otherwise Cl-covered Si(001)-2×1, reaction AsCl3(g) → AsCl2* + Cl* (dissociative adsorption) at the two atoms of one dimer (bare Si and bare Si), 2.36 nm² cell by RPBE//r2SCAN+rVV10 (remark: not checked against measurements) → reaction energy (from the separated reactants to the product) -1.43 eV
GaN (P63mc), In on Ga's site at the inversion domain boundary of the type IDB* on (10-10), charge 0 by DFT-r2SCAN (remark: not checked against measurements) → segregation energy (on the site nearest the fault plane, negative if bound) 0.022 eV, segregation energy (on the lowest site near the fault, negative if bound) -0.008 eV
O DB (two Al backbonds) + H near the a-Al2O3/ML-MoS2 interface, 1.2 Å deep in a-Al2O3, measured from interface 1 by r2SCAN+rVV10 (remark: one site in one model; a lower structure may be missing; not checked against measurements) → binding energy (positive if bound) relative to interstitial H 6.5 Å into the amorphous Al2O3 (Fermi level at the VBM of monolayer MoS2) 1.44 eV, binding energy (positive if bound) relative to interstitial H 6.5 Å into the amorphous Al2O3 (Fermi level at mid-gap of monolayer MoS2) 1.58 eV, binding energy (positive if bound) relative to interstitial H 6.5 Å into the amorphous Al2O3 (Fermi level at the CBM of monolayer MoS2) 1.58 eV
amorphous HfO2 with 6.7 OH per nm², reaction MoO2Cl2 → MoO2Cl* + Cl*, 1.19 nm² cell, gas at 10 Pa by transition-state theory on ωB97M-V//r2SCAN+rVV10 (remark: r2SCAN+rVV10 missed its lab check on sticking probabilities; a higher saddle may lie on the way; one patch of a glass that a learned potential made; other bonds change too; the product can fall back, so it assumes a further step that takes 1 s; the saddle may be that of another motion) → log10 of the net rate per site in s⁻¹, ignoring competing reactions (150 °C) -0.6, log10 of the net rate per site in s⁻¹, ignoring competing reactions (250 °C) -0.4, log10 of the net rate per site in s⁻¹, ignoring competing reactions (350 °C) -0.5, log10 of the net rate per site in s⁻¹, ignoring competing reactions (450 °C) -2.1
O–O-preserving pathway for Zr–N cleavage by H2O2(aq) in a Zr(OH)3-NHZr(OH)3 cluster representing the oxidized surface of zirconium nitride, explicit solvation by 3 further H2O, 1 mol dm⁻³ etchant, mechanism in which the metal first coordinates the new ligand by ωB97M-V/C-PCM//B3LYP-D4 (remark: this method missed its lab check; includes the metal's uptake of water; the metal may hold too few waters; forms with a further bridge, which can be much lower, were left out) → Gibbs energy of the reactant complex relative to the separated reactants (25 °C) -177.7 kJ/mol, Gibbs energy of the first intermediate relative to the separated reactants (with the bond whole and a new group other than water on the metal, 25 °C) -202.3 kJ/mol, Gibbs energy of the second transition state relative to the separated reactants (2 H transfers, 25 °C) -130.8 kJ/mol, Gibbs energy of the second intermediate relative to the separated reactants (with the bond whole and a new group other than water on the metal, 25 °C) -201.6 kJ/mol, Gibbs energy of the third intermediate relative to the separated reactants (with the bond whole and a new group other than water on the metal, 25 °C) -194.8 kJ/mol, Gibbs energy of the product complex relative to the separated reactants (25 °C) -238.5 kJ/mol
amorphous SiO2 surface with OH at an areal density of 4.1 nm⁻², C atom (in C4H8O; bonded to 2 H and 2 C; C-C 1.51 to 1.52 Å) of reacted butanal (inserted into a surface Si-O bond), at a coverage of 0.69/nm² by PBEsol ΔSCF on r2SCAN+rVV10 geometries (remark: its lab check passed, but had no case like this; one small patch, and a learned potential made the glass; the surface is metastable, as it has a lower form; other products may be lower) → core-level C 1s binding energy (from the vacuum level of the adsorbate-free surface, calibrated to one measured line) 290.48 eV
a free-standing (111) film of 3 cation layers cut from cubic P-43m ZrO2, bare, held to its symmetry by r2SCAN+rVV10 (remark: not checked against measurements; keeps its phase only while its symmetry is held; the k-mesh can miss a band edge) → electron affinity (from the bulk band edge, face with the higher vacuum level) 3.02 eV, electron affinity (from the bulk band edge, face with the lower vacuum level) 2.97 eV
SiH2N(C(CH3)(NCH3))(CH3)* → SiHN(C(CH3)(NCH3))(CH3)* + H* on the Ru(10-15) surface by rev-vdW-DF2 (remark: not checked against measurements) → reaction energy (each species adsorbed separately) -0.61 eV